At the HSE level, O vacancy with added S near the amorphous SiO$_2$/amorphous InGaZnO$_4$ interface (1.3 Å into the amorphous InGaZnO4 from interface 1) (remark: one site in one model) shows an integrated spin density in charge state 0 of 0.00 μB, a shortest bond length of the S atom, to Ga, charge state 0 of 2.234 angstrom and an atomic charge of S in the intrinsic atomic orbital basis, charge state 0 of -0.46 e.
According to HSE06 on r2SCAN+rVV10 geometries, ZB AlN containing 16.7% boron and 16.7% yttrium (cation basis) (stress-free, one quasi-random Al32B8Y8N48 cell) (remark: not checked against measurements) has an energy difference from the wurtzite phase, E − E$_{wurtzite}$ of 68.8 meV per formula unit.
According to LDA on r2SCAN+rVV10 geometries, an isolated slab with 3 metal-atom layers built from bulk ferroelectric Pca21 HfO$_2$ in the (111) orientation (polar axis c, with 4 H2O taken up on each face per 45 Å² cell) (remark: not checked against measurements; includes the effect of the field from its faces' net charge) has a surface excess energy per unit area relative to the parent crystal and gaseous H$_2$O at 0 K, averaged over both sides of -0.668 J/m^2 and a ΔE vs. bulk m-phase (P21/c) and free H$_2$O at 0 K of -263.4 meV per cation.
At the ωB97M-V//ωB97X-D3(BJ) level, the gas-phase dissociative electron attachment e⁻ + SnCl3I → SnCl2I⁻ + Cl (remark: not checked against measurements) shows a 0 K thermochemical threshold energy of -0.52 eV.
At the HSE level, an O vacancy in amorphous InGaZnO4 of low density (5.24 g/cm³) (168-atom sample no. 3, Fermi level at the conduction band minimum, against ½O2) (remark: a learned potential made the glass; not checked against measurements; corrected for the glass's own relaxation) shows a ΔE$_f$(min) + ΔE$_m$(long-range) for charge state +2 of 3.68 eV.
At the transition-state theory on rev-vdW-DF2//r2SCAN+rVV10 level, (ethylcyclopentadienyl)(pyrrolyl)ruthenium adsorbed on a full inhibitor layer of (dimethylamino)trimethylsilane (bound by SiMe3(NMe2) → SiC5H14N* + ½ H2; 1.9 per nm²), less one molecule per cell, on Ru (0001), bare (1.57 nm² cell, gas at 10 Pa) (remark: not checked against measurements; with estimated vibrations) shows a log10 θ$_{mol}$,eq (fractional, non-reactive) at 250 °C of 0.0.
According to unimolecular rate theory on ωB97M(2)//PBE0-D3(BJ), gaseous Co(acac)2 (10 Pa in 100 Pa of N2, acac: acetylacetonate) (remark: the same calculation in ωB97M-V missed its lab check on main-group rates) has a log10 of an upper bound on the summed rates of all one-step unimolecular decomposition channels in s⁻¹ at 100 °C of -21.0, a log10 of an upper bound on the summed rates of all one-step unimolecular decomposition channels in s⁻¹ at 200 °C of -12.9, a log10 of an upper bound on the summed rates of all one-step unimolecular decomposition channels in s⁻¹ at 300 °C of -8.0, a log10 of an upper bound on the summed rates of all one-step unimolecular decomposition channels in s⁻¹ at 400 °C of -4.6 and a minimum possible temperature for the overall single-step unimolecular decomposition rate to reach 0.01 s⁻¹ of 505 °C.
According to ωB97X-D3(BJ), gaseous SnMe3I (name: iodotrimethyltin) has a Sn–C interatomic distance (central atom to ligand) of 2.123 angstrom, a Sn–I distance of 2.664 angstrom, an angle subtended at Sn by two C atoms of 113 ° and a carbon–tin–iodine angle of 106 °.
At the r²SCAN level, a native Ru interstitial (Ru$_\text{i}$) in tetragonal Al$_3$Ru$_2$ in I4/mmm, #139 shows an Ω$_{rel}$ (supercell size: 245 sites) of 25.4 Å³ and a d$_{min}$(defect–Al) of 2.17 angstrom.
According to ωB97M-V//ωB97X-D3(BJ), the gas-phase dissociation Nb(NMe2)2⁺ → Nb(NMe2) + NMe2⁺ (remark: not checked against measurements; a ground state's spin is unsure; the ion is taken intact, though it has a lower isomer) has a D(0 K) of 6.72 eV.
According to rev-vdW-DF2, Mo in place of one Si atom 0.6 Å below the Co/Si-terminated CoSi(100) surface (remark: this method missed its lab check on pure metals; the clean slab may be magnetic) has a substitutional energy of Mo at the Si site (μ_Mo and μ_Si from the pure solids) of 1.57 eV.
At the r2SCAN-D4/SMD//B3LYP-D4 level, the aqueous oxidation of the Ge-Si bond of Ge(SiH3)(OH)2-SiH3 (a cluster model of SiGe) by H2O2 (3 further explicit waters, etchant at 1 mol/L, multistep oxidation) (remark: this method missed its lab check) shows a Gibbs free energy of the reactant complex relative to the separated reactants at 25 °C of 10.1 kJ mol⁻¹, a ΔG‡(TS1) relative to separated reactants (Si–O formation + 2 H transfers, 25 °C) of 64.6 kJ mol⁻¹, a Gibbs free energy of the first intermediate (bond intact) relative to the separated reactants at 25 °C of 62.8 kJ mol⁻¹, a ΔG(isolated reactants → transition state 2) for cleavage of the Ge–Si bond at 25 °C of 68.3 kJ mol⁻¹, a second-intermediate free energy ΔG measured from the separate reactants at 25 °C (bond ruptured, nothing bound in its place) of 32.9 kJ mol⁻¹ and a Gibbs energy of the third transition state relative to the separated reactants (Ge-O forms, O-O breaks and 2 H transfers, 25 °C) of 42.8 kJ/mol.
At the RPBE on r2SCAN geometries level, Ta on Si's site in WSi2 in I4/mmm (remark: not checked against measurements; may not be converged with the cell's size) shows a dissolution energy of Ta with elemental bulk Ta and Si as reference states of 2.46 eV.
At the ωB97X-D3(BJ) level, gaseous SiEt(NMe2)⁺ (doublet, cation of: (dimethylamido)(ethyl)silicon) shows a Si–C interatomic distance (central atom to ligand) of 1.868 angstrom, a Si–N distance of 1.649 angstrom and a carbon–silicon–nitrogen angle of 120 °.
At the GGA-PBEsol level, rutile TiO2 with 1 Al for Ti and 1 Ta for Ti in 8 formula units (lowest arrangement found, (110) film clamped to the lattice of SnO2, space group P1, the ideal rutile cell's axes a ≤ b, single domain at 0 K and fixed strain) (remark: the same calculation in r2SCAN+rVV10 missed its lab check; a very soft mode makes the permittivity uncertain normal to the film; functionals give different space groups; for one orientation of the dopants; the cell is polar, so this may be a frozen ferroelectric's response; undoped rutile TiO2 comes out much too soft) shows an average static dielectric constant of 81.0, an out-of-plane static κ of 78.4, a static dielectric constant ε$_0$ in the a direction of 78.2, an ε$_b$(0) of 85.0 and a c-axis static dielectric constant of 79.9.
According to harmonic transition-state theory on RPBE//rev-vdW-DF2, the conversion of an adsorbed C5 ring to adsorbed CCCCC on Rh(111) (ring-C5: a ring of bare carbon atoms) has a log10 k$_{fwd}$ (s⁻¹) at 200 °C of 10.3, a log10 k$_{fwd}$ (s⁻¹) at 300 °C of 10.8, a log10 k$_{fwd}$ (s⁻¹) at 400 °C of 11.2 and a log₁₀ of the backward rate constant k$_b$ (s⁻¹) at 300 °C of -5.0.